Calculated properties

With hybrid DFT (HSE06), we obtain for the Li_Al–Zn_Al complex in wurtzite aluminum nitride (charge 0, spin 3/2, about Cs symmetry, nucleus: Al with 4 N at 1.87 to 1.89 Å, 1.89 Å from the atom with the most spin, mean of 2 alike, the lower in isotropic coupling's size of 2 such) (remark: the isotropic part lacks core polarization) a principal ²⁷Al hyperfine coupling of smallest magnitude of -8.12 MHz, an intermediate-magnitude principal value of the ²⁷Al hyperfine tensor of -9.14 MHz and a principal ²⁷Al hyperfine coupling of largest magnitude of -9.29 MHz.